DFT results

When Ag3 Au1 K4 S8 Zr2 (space group C2, #5) is calculated with DFT-r2SCAN (remark: doubtful: it includes the strain energy of another functional's geometry), the ΔE_mix vs. C222 K₂Ag₂ZrS₄ and C222 K₂Au₂ZrS₄ is 0.447 meV atom⁻¹. We ran WC on Ag1 Au1 K2 S4 Zr1 (space group C222, #21) (remark: doubtful: it includes the strain energy of another functional's geometry) and found that its ΔE_mix vs. C222 K₂Ag₂ZrS₄ and C222 K₂Au₂ZrS₄ is 1.431 meV atom⁻¹.